Task: estimate the SevenNet-0 (machine-learned potential) result for Pb2SnTiO6 (P4/mmm, no. 123).
Answer: V/N 13.3 Å3/atom